Simulation summary

At the MS-B86bl level, trigonal V2Cr2GaSnC2 (P3m1) (periodic 1/1 multilayer) shows a theoretical band gap of 0.0 eV.
According to r2SCAN, rhombohedral SrAsH (R3m) has a volume of 22 Å³ per atom.